{"formula": "Li2NiO3", "sg": "C2/m", "case": "temperature: 600, carriers: holes, doping: 19", "xc": "r2SCAN+U", "effective polar optical phonon energy [meV]": 64, "AMSET input longitudinal modulus [GPa]": 256}
{"formula": "BiAsTe3", "sg": "P21/m", "xc": "phonons at Γ and the response to a field (r2SCAN+rVV10)", "effective polar optical phonon energy [meV]": 14}
{"formula": "SrSn3Te4", "sg": "R-3m", "case": "temperature: 600, bands: hse06, carriers: holes, doping: 19", "xc": "phonons at Γ and the response to a field (r2SCAN+rVV10)", "effective polar optical phonon energy [meV]": 16}
{"formula": "arsenic trisulfide", "sg": "Pnma", "xc": "phonons at Γ and the response to a field (r2SCAN+rVV10)", "effective polar optical phonon energy [meV]": 24}